compound; space group; case; functional; remark; result
Fe3Sn; -; (10-10)-oriented slab, t ≈ 9 Å, outermost Sn atoms replaced with Pb; HSE03; -; calculated band gap 0.00 eV
Ta2NbFe8Ga; P3m1, trigonal; neutral tantalum vacancy (next to 12 Fe, 3 Ga and 1 Nb), supercell of 36 atoms; r²SCAN; doubtful: the result may have an error that comes from the set-up or the analysis; net spin moment of the cell 13.29 μB
ordered CoGe0.2Si0.8; P4/m, tetragonal; -; GGA-PBEsol; -; "density of states within about 0.2 eV of the Fermi level 0.698 states/eV per atom; shear modulus (Hill average) 42.48 GPa; Young's modulus (Hill average) 119.0 GPa; elastic constant C11 246.9 GPa; elastic constant C12 180.1 GPa; elastic constant C13 150.4 GPa"
La5In2As; I4/mcm, tetragonal; neutral lanthanum vacancy (14-fold site), supercell of 32 atoms; LDA; -; density of states within about 0.4 eV of the Fermi level 0.917 states/eV per atom
MgMn2Cl6; C2/m, monoclinic; 2D sheet, thickness 1 layer; r²SCAN; not the ground state; electron affinity 3.86 eV
Ti2AgAl3; Cmmm, orthorhombic; -; EAM (force field); "doubtful: it relaxed to a cell whose proportions differ from the given one's by over 8%; without LO-TO splitting"; highest zone-center phonon frequency 276 cm⁻¹
(001) DyNiIn2 surface; Cmcm, orthorhombic; 3.7 Å thick film; HSE; -; "density of states within about 0.2 eV of the Fermi level 0.768 states/eV per atom; spin polarisation near the Fermi level 16.12 %; largest spin moment on one atom 5.069 μB"
(11-20) In4P2AsSb surface; P3m1, trigonal; 8.6 Å thick film; r²SCAN; -; ionization potential 5.23 eV